Calculated properties

Ca2TiGeO6 (P21/c) by r²SCAN -> high-frequency dielectric constant ε∞ 4.82, lowest zone-center optical phonon frequency 105 1/cm, maximum phonon frequency ω_max at Γ (with NAC) 829 1/cm, ω_min of the polar optical modes 105 1/cm, static birefringence Δn(0) 5.29
MgInP3O9 (P-6c2) by r²SCAN -> V/N 14 Å^3/atom
AlF4HK2 (P4/mmm) by at 0 K, the Pockels tensor -> maximum clamped Pockels coefficient r^S 0.00 pm/V, max. n³r^S/ε (ε parallel to the field) 0.00 pm/V, maximum clamped electro-optic figure of merit n³r 0.0 pm/V
A15 SbTa3 by linear response in PBEsol -> electron-phonon coupling constant λ 0.33
H2K2PbS3 (P1) by r²SCAN+rVV10 -> density 3.38 g/cm³, ΔE vs. competing phases 36 meV per atom, cohesive energy (E_coh) 3.18 eV/atom
BaZnIn3 (I4mm) by isotropic Eliashberg theory in PBEsol -> isotropic Eliashberg Tc 0.2 K
BF4Na (F-43m) by r²SCAN -> calculated electronic band gap 7.1 eV
Li3Zn2Co3O8 (R-3m) by r²SCAN+rVV10 -> highest zone-centre vibrational wavenumber excluding the longitudinal-optical (LO) shift 648 1/cm, position of the strongest IR band 500 1/cm, ratio of strongest-line to total infrared intensity (I_max/I_tot) 31 %, IIR of the most intense line 2839 km/mol per formula unit, ΣI_IR/V (all modes) 67.88 km/mol per Å³